Task: estimate the PET-OMat-S (machine-learned potential) result for orthorhombic TeS2 (space group P2_12_12_1) (remark: doubtful: it includes the strain energy of another functional's geometry).
Answer: formation energy 0.17 eV atom⁻¹

Q: What does MACE-MPA-0 (machine-learned potential) give for tetragonal Ta3Ir4Ti (space group P4/mmm)?
A: The formation energy is -0.66 eV atom⁻¹.

Task: estimate the DFT-PBEsol result for VSi3C4 (space group R3m).
Answer: formation energy -0.08 eV atom⁻¹

Task: estimate the DFT-PBEsol result for monoclinic Sr2V2O7 (space group C2/m).
Answer: formation energy -2.85 eV atom⁻¹

Task: estimate the hybrid DFT (HSE06) result for Mg3La3CoPd2 (space group P-62m) (remark: doubtful: it includes the strain energy of another functional's geometry).
Answer: formation energy -0.42 eV atom⁻¹

Q: What does DFT-PBEsol give for monoclinic AlGaIn6N6As2 (space group Cm)?
A: The formation energy is -0.09 eV atom⁻¹.

Q: What does TM give for tetragonal CoAu6Al (space group P4/mmm) (remark: not the ground state; doubtful: it includes the strain energy of another functional's geometry)?
A: The formation energy is 0.01 eV atom⁻¹.

Q: What does rSCAN give for monoclinic BaSnSb2O8 (space group C2/m) (remark: doubtful: it includes the strain energy of another functional's geometry)?
A: The formation energy is -1.83 eV atom⁻¹.

Q: What does OFR2 give for HgSiSe (space group P3m1)?
A: The formation energy is 0.04 eV atom⁻¹.

Q: What does DFT-PBEsol give for rhombohedral BaCa2Zn2CdIn (space group R3m)?
A: The formation energy is -0.27 eV atom⁻¹.

Q: What does hybrid DFT (HSE06) give for orthorhombic Ag3NbS2Se2 (space group Cmm2)?
A: The formation energy is -0.58 eV atom⁻¹.

Task: estimate the vdW-DF2 result for trigonal Ti2Mo2SSe7 (space group P3m1) (remark: doubtful: it includes the strain energy of another functional's geometry).
Answer: formation energy -0.73 eV atom⁻¹

Task: estimate the hybrid DFT (HSE06) result for monoclinic InSbTe2 (space group C2/m).
Answer: formation energy -0.19 eV atom⁻¹

Task: estimate the mBEEF result for rhombohedral ordered Sn0.5Ge0.5Se (space group R-3m) (remark: doubtful: the cell isn't fully relaxed).
Answer: formation energy -0.18 eV atom⁻¹

Q: What does N12 give for cubic TaRuFeAl (space group F-43m)?
A: The formation energy is -0.64 eV atom⁻¹.

Q: What does DFT (r2SCAN) give for Ru2SiGe (space group P-3m1)?
A: The formation energy is -0.42 eV atom⁻¹.